Simulation summary

With LAK on r2SCAN geometries, we obtain for an In atom (bonded to 5 O; 2.75 Å from the defect) at an O vacancy (charge +2; the missing O was bonded to 3 In; nearest metals In at 2.3 Å, In at 2.5 Å, In at 2.7 Å, Ga at 3.2 Å and Ga at 3.6 Å) in amorphous InGaZnO4 of low density (4.75 g/cm³) (remark: such values missed their lab check, which had only other elements; a learned potential made the glass) a quadrupole coupling constant C_Q of ¹¹⁵In of 291 MHz.